{"formula": "SiHF₂* → SiHF* + F* step on the Si-terminated PtSi(011) slab (axes b < a < c)", "xc": "optB88-vdW//rev-vdW-DF2", "remark": "not checked against measurements", "ΔE of reaction with adsorbates at infinite separation [eV]": -0.15}
{"formula": "dissociation of adsorbed Si₃H₈ into adsorbed SiH₃SiH₂SiH₂ and adsorbed H on the Si-terminated (021) surface of C49-TiSi₂ (indexed with a < c < b)", "xc": "harmonic transition-state theory on rev-vdW-DF2", "remark": "this method missed its lab check on barriers; the barrier may be too low, as DFT didn't follow the whole path", "log10 of the backward rate constant in site⁻¹ s⁻¹ at 300 °C and unit coverages": 5.7, "reactive sticking coefficient at 300 °C (log10)": 0.0}
{"formula": "O_i in a-InGaZnO₄", "case": "at a site where it rests at charge 0 as a peroxide ion, with O bonded to In at 2.12 Å, In at 2.16 Å, and O bonded to In at 2.11 Å, Fermi level at the conduction band minimum, against ½O2", "xc": "DD-PBE0", "remark": "a learned potential made the glass; not checked against measurements, and a related check on crystals missed; one site in one model", "defect formation energy, q = 0 [eV]": 0.91, "defect formation energy, q = -2 [eV]": -2.06}
{"formula": "a free-standing (001) film of 8 cation layers cut from tetragonal (P42/nmc) ZrO2", "case": "indexed on a 3.6 × 3.6 × 5.2 Å cell, with 2 H2O taken up on each face per 26 Å² cell", "xc": "HSE06 on r2SCAN+rVV10 geometries", "remark": "not checked against measurements", "energy of the parent bulk crystal relative to the bulk monoclinic (P21/c) phase [meV per cation]": 95.3}
{"formula": "amorphous HfO₂ surface bearing 6.7 OH groups per nm²", "case": "reaction O-H* + Hf(NMe2)4 → O-Hf(NMe2)3* + HNMe2 (Hf(NMe2)4 = tetrakis(dimethylamido)hafnium) at a full inhibitor layer of butylamine (bound by BuNH2 + OH* → C4H10N* + H2O; 4.2 per nm²), slab cell with a surface area of 1.19 nm²", "xc": "HSE06-D3(BJ)//r2SCAN+rVV10", "remark": "not checked against measurements; a surface atom is drawn up, over an unknown barrier; one patch of a glass that a learned potential made", "ΔE_rxn (separated reactants → adsorbed products) [eV]": 1.22, "reaction energy from the separated reactants to the separated products [eV]": 1.09}
{"formula": "Rb₂LaNb₂O₇", "sg": "Cmcm, No. 63", "case": "r2SCAN-relaxed structure, c < b < a", "xc": "HSE06 + Boltzmann transport with a constant mean free path", "remark": "the same calculation in r2SCAN missed its lab check; the mean Hall coefficient's sign depends on the scattering that is assumed; may not be converged; so anisotropic that a polycrystal's value can lie far from the mean; numerically unsure, as it hardly conducts in one direction", "1/(e·abs(mean RH)) at 295 K [×10²² cm⁻³]": 0.568}
{"formula": "Ge", "sg": "Fd3̄m, No. 227", "case": "recoil event initiated on the germanium sublattice, E_PKA = 17.2 eV, one run, T = 0 K, 144 atoms, CN = 4 (Ge), initial velocity along [-1 -0.52 -0.09], 43° off the PKA→bonded neighbor vector, impact parameter b = 1.2 Å to Ge 3.8 Å ahead", "xc": "r²SCAN", "remark": "not checked against measurements", "trajectory's peak potential energy above that of the defect-free crystal [eV]": 15.07}
{"formula": "gas-phase reaction SnH → Sn + H", "xc": "CCSD(T)//PBE0-D3(BJ)", "remark": "spin-orbit coupling is treated only roughly", "bond dissociation enthalpy, ΔH_298 [kJ/mol]": 233.7}